compound & symmetry & system & functional & remark & result \\
\hline
amorphous oxide of In and Zn in the atomic ratio 1:2 & - & Zn atom (bonded to 5 O; to 4 O without the defect; 2.47 Å from the defect) at interstitial H (charge -1; as a hydroxyl; nearest metals Zn at 2.5 Å, Zn at 2.5 Å, In at 2.7 Å, In at 2.9 Å and Zn at 3.0 Å) & HSE06 on r2SCAN geometries & such values missed their lab check; a learned potential made the glass; it may ionize in a larger cell; metals trap two of the electrons, and in HSE06 such forms are almost never as stable as charge +1; includes a lasting rearrangement of the glass; the sign means little, as η is near 1 & quadrupole coupling C_Q of ⁶⁷Zn -9.6 MHz \\
interfacial Ge dangling bond (Si₂Ge back-bonds) at SiO2 on unstrained Si0.5Ge0.5(001) & - & 0.5 Å into the Si0.5Ge0.5 from interface 2, total charge +1, reaction: Ge-H + H in a bond of the channel → bare Ge + H2 & HSE06 & one path at one site in one model; this method missed its lab check & reverse barrier 0.70 eV \\
V_O with added N near the a-HfO2/a-InGa3Zn2O8 interface & - & in the amorphous InGa3Zn2O8, 0.7 Å away from interface 1 & HSE06 & one site in one model; a nearby site is lower; a lower state of another sort isn't counted; a lower structure may be missing; includes a wider rearrangement of the stack; an unsure charge correction; not checked against measurements & passivation reaction energy (negative if exothermic) exchanging atoms with N2 molecules (Fermi level at mid-gap of amorphous InGa3Zn2O8) -1.14 eV; passivation reaction energy (negative if exothermic) from NH3, releasing 3/2 H2 (Fermi level at mid-gap of amorphous InGa3Zn2O8) -0.03 eV \\
monoclinic HfO2(010) slab contacted on both sides by TiN(001), with a surplus of 7.5 O atoms nm⁻² & - & O atom (bonded to 1 H at 1.01 Å, 1 Ti at 2.05 Å and 2 Hf at 2.33 to 2.34 Å; bonded to the added H; 2.2 Å into the monoclinic HfO2(010) from the electrode's outer plane) at H on O's site (2.0 Å into the monoclinic HfO2(010) from the electrode's outer plane) in a stack & PBEsol ΔSCF on r2SCAN geometries & atoms' shifts narrowly missed their lab check; one small model of the interface; includes a wider rearrangement of the stack; atoms move off their sites; the oxide's binding energies are probably too high & core-level O 1s binding energy (from the Fermi level, calibrated to one measured line) 531.07 eV \\
Si & - & Se–Au defect pair (Se_Si–Au_Si), charge +1, spin 1, about C3v symmetry, nucleus: Si with 4 Si at 2.35 to 2.36 Å, 7.71 Å from the atom with the most spin, mean of 6 alike & r2SCAN on HSE06 geometries & the ground state is unsure; the isotropic part lacks core polarization & isotropic ²⁹Si hyperfine coupling a -4.61 MHz; axial ²⁹Si hyperfine coupling b (A∥ = a + 2b) -1.13 MHz \\
an extra Ag atom in amorphous SiOₓ with x = 1.5 & - & charge 0, mean over cells & HSE06 on r2SCAN geometries & not checked against measurements; the glass is a bond-switching model; charge or spin leaves the guest in some cells & barrier to migrate 10 Å from its lowest site 1.20 eV \\
antipolar Pbca phase of ZrO2 with uncompensated oxygen vacancies at 3.12% of the oxygen sites & - & pseudomorphic to the polar phase's (001) plane biaxially strained by -2%, adopting its own minimum-energy orientation, Zr32O62 cell & LDA & not checked against measurements & energy relative to the polar Pca21 film -41.8 meV per formula unit \\
the aqueous equilibrium [B(C2H4NO2)(OH)2] + C2H5NO2 ⇌ [B(C2H4NO2)(C2H5NO2)(OH)2] & - & ligand, in any protonation state: glycinate & ωB97M-V/SMD//B3LYP-D4 with 12 explicit outer waters plus a DLPNO-CCSD(T) correction found without them & not checked against measurements, and ωB97M-V/SMD's mean absolute error on binding constants is 2.5 log units & log10 of the equilibrium constant at 25 °C -2.2 \\
amorphous oxide of Ga and Zn in the atomic ratio 1:1 & - & Ga atom (bonded to 4 O at 1.81 to 1.88 Å), no defects, quench #3 & r2SCAN with semicore states & such values missed their lab check; a learned potential made the glass & quadrupole coupling C_Q of ⁷¹Ga -6.8 MHz \\
Be/Zr co-substituted wurtzite GaN with cation-site fractions of 4.17% Be and 4.17% Zr & - & σ = 0, single SQS configuration, Ga44Be2Zr2N48 & r2SCAN+rVV10 & - & density 6.022 g/cm³; effective polar phonon frequency (perpendicular to c) 551 cm-1; effective polar phonon frequency (along c) 522 cm-1 \\
amorphous In-Ga-Zn-O (In:Ga:Zn = 3:1:2) & - & O atom (bonded to 4 Zn; 2.60 Å from the defect) at an O vacancy with one H 4.0 Å away (charge -1; as H on metal; the missing O was bonded to 2 In and 2 Zn; the metals nearest to the vacant site are In at 1.3 Å, In at 1.7 Å, In at 2.8 Å, Zn at 3.8 Å and Ga at 3.8 Å) & LAK on r2SCAN geometries & such values missed their lab check; a learned potential made the glass; metals trap two of the electrons, and in HSE06 such forms are almost never as stable as charge +1 & quadrupole coupling C_Q of ¹⁷O 1.00 MHz \\
NH2/OH/NH-terminated a-Si2N2O (1.7, 3.4 and 3.4 groups/nm², respectively) & - & etch step (*NH)2(*O)Si(OH) + HF(g) → (*NH)2SiF(OH) + *OH (HF breaking the Si-O back bond), reacting Si: initial d(Si-O) = 1.62, 1.66 Å, d(Si-N) = 1.70, 1.73 Å, 1.66 Å bond broken, 1.18 nm² supercell & rev-vdW-DF2//r2SCAN+rVV10 & not checked against measurements; one patch of a glass that a learned potential made; one site of one small amorphous model; the product has a lower form; the surface is metastable, as it has a lower form & reaction energy (from the separated reactants to the product, at the best site found) -0.73 eV \\
amorphous In-Ga oxide (In:Ga = 1:5) & - & O atom (bonded to 1 In and 2 Ga; 2.80 Å from the defect) at interstitial H (charge +1; as a hydroxyl; nearest metals Ga at 2.3 Å, Ga at 2.5 Å, Ga at 2.6 Å, Ga at 2.7 Å and Ga at 2.9 Å) & r2SCAN & not checked against measurements; a learned potential made the glass; without the cell's charged background, about 0.2 eV higher per unit of positive charge; with the core hole its sign may differ & initial-state O 1s binding-energy shift (relative to its element's mean in the defect-free film) 0.25 eV; initial-state O 1s binding-energy shift (relative to the same atom without the defect) 0.52 eV \\
W(110) covered with a layer of atomic H & - & 10.5 at./nm² of H & RPBE on rescaled rev-vdW-DF2 geometries & the same calculation in rev-vdW-DF2 missed its lab check on pure metals & mean adsorption energy per H atom (H taken from gaseous ½ H2, negative if exothermic) -0.59 eV \\
amorphous In-Ga-Zn-O (In:Ga:Zn = 1:4:1) & - & Ga atom (bonded to 5 O; 2.85 Å from the defect) at interstitial H (charge -1; as H on metal; nearest metals Ga at 1.6 Å, Zn at 1.8 Å, Ga at 2.8 Å, Ga at 2.9 Å and In at 3.1 Å) & LAK on r2SCAN geometries & such values missed their lab check; a learned potential made the glass; usually not the lowest form at this charge; includes a lasting rearrangement of the glass & quadrupole coupling C_Q of ⁷¹Ga 24.4 MHz \\
bare GaAs(110) & - & reaction H2S → SH* + H* (dissociative adsorption), 1.35 nm² cell & r2SCAN+rVV10 & - & zero-point correction to the activation barrier (from the adsorbed state) -0.09 eV; zero-point correction to the transition-state energy (relative to the separated reactants) -0.02 eV; zero-point correction to the adsorption energy before reaction 0.07 eV; zero-point correction to the reaction energy (from the separated reactants to the product) 0.05 eV \\
Si vacancy with added 4 H near the interface of SiO2 on Si0.75Ge0.25(001) strained to Si & - & 3.5 Å from interface 1 on the Si0.75Ge0.25 side & r2SCAN & one site in one model; this method missed its lab check & Ge-H bond length (charge state 0) 1.511 Å; harmonic Ge-H stretch wavenumber (charge state 0) 2208 cm-1; anharmonic Ge-H stretch wavenumber (charge state 0) 2136 cm-1; harmonic Ge-D stretch wavenumber (charge state 0) 1572 cm-1; anharmonic Ge-D stretch wavenumber (charge state 0) 1536 cm-1 \\
WO3(001) (monoclinic phase, bare surface) & - & lateral cell area of 1.08 nm² & HSE06//r2SCAN+rVV10 & - & highest occupied level of the slab's upper half (relative to vacuum) -9.00 eV; lowest unoccupied level of the slab's upper half (relative to vacuum) -6.71 eV \\
PtAl2 & No. 225 & freestanding [110]-oriented nanowire, 0.56 nm in diameter,, 6 atoms/cell, cell formula Al4Pt2, 300 K, I ∥ wire axis & PBEsol on rescaled r2SCAN geometries & not checked against measurements; partly reconstructed from the ideal cut; very sensitive to the Fermi level & ballistic conductance (Fermi level shifted by -0.2 eV) 1.56 G₀; ballistic conductance (Fermi level shifted by -0.1 eV) 1.60 G₀; ballistic conductance (Fermi level shifted by +0.1 eV) 3.49 G₀; ballistic conductance (Fermi level shifted by +0.2 eV) 2.74 G₀ \\
vdW heterobilayer (top layer MgBr2, bottom layer HfSe2, 0° twist, AbC AbC stacking) & - & registry given bottom first, anions in caps, strained to a shared lattice constant a & optB86b-vdW & not checked against measurements & valence band maximum relative to the vacuum above -5.587 eV; conduction band minimum relative to the vacuum above -4.982 eV \\
a-ZrO2 on a-SiO2 & - & Si atom (bonded to 4 O at 1.61 to 1.64 Å; 3.5 Å from the defect's centre; 2.4 Å into the amorphous SiO2 from the interface) at interstitial H (charge +1; 2.0 Å into the amorphous SiO2 from the interface) in a stack & r2SCAN ΔSCF on HSE06 geometries & atoms' shifts narrowly missed their lab check; one small model of the interface; the frozen core made Si's shifts 12% too large in test molecules & core-level Si 2p binding-energy shift (relative to the same atom without the defect) 0.16 eV \\
rock salt Zn0.67Mg0.33O with Ce on 2.08% of the cation sites and compensating vacancies on 2.08% of the cation sites & - & stress-free, one quasi-random Zn30Mg16CeO48 cell & r2SCAN+rVV10 & - & volume per cation site 19.25 Å³ \\
WSe2 & - & Se PKA, 2H polytype, 3-fold W-coordinated, 150-atom supercell at 0 K, r2SCAN+rVV10 lattice constants, recoil ~3° off a bond axis, pointing away from that neighbour, 98° from the nearest bond direction, 133° from the c axis, impact parameter 2.3 Å to the Se atom 3.0 Å ahead & r2SCAN molecular dynamics & - & farthest excursion of the struck atom (after a recoil of 6.91 eV) 1.86 Å; farthest excursion of the struck atom (after a recoil of 8.29 eV) 2.38 Å; farthest excursion of the struck atom (after a recoil of 9.95 eV) 2.82 Å; farthest excursion of the struck atom (after a recoil of 10.9 eV) 6.73 Å; farthest excursion of the struck atom (after a recoil of 11.9 eV) 5.97 Å \\
Cl-substituted α-quartz SiO2(0001) (2.8 O nm⁻² removed from the clean siloxane surface, 2 Cl added per O removed) & - & lateral cell area of 1.44 nm² & r2SCAN+rVV10 & a rebuilt layer, which a real surface needn't reach; from a provisional projection & mean ICOHP of the intact back bonds to O after the modification (surface Si bonded to 1 Cl of the added atoms) -8.75 eV \\